First-principles data

Calculations on the H_i–F_i pair in monoclinic ZrO2 (charge -1, spin 1/2, about C1 symmetry, nucleus: Zr with 7 O at 2.06 to 2.28 Å, 3.34 Å from the atom with the most spin) with HSE06 hybrid DFT (remark: hardly checked against measurements for such a metal; this charge is never the stable one; the orbital term is left out, and may be large; the isotropic part lacks core polarization) yield a ⁹¹Zr anisotropic hyperfine coupling constant b (A∥ = a + 2b) of -1.13 MHz.
With r²SCAN on HSE06 geometries, we obtain for the Si_Hf defect in ordered Hf0.5Zr0.5O2 [Pc, no. 7] (polar orthorhombic phase, Hf and Zr in alternate (001) planes, charge -1, spin 1/2, about C1 symmetry, nucleus: Zr with 7 O at 2.09 to 2.29 Å, 3.34 Å from the atom with the most spin) (remark: the isotropic part lacks core polarization; in a test radical the isotropic part was over 25% off the all-electron value) a ⁹¹Zr anisotropic hyperfine coupling constant b (A∥ = a + 2b) of -0.73 MHz.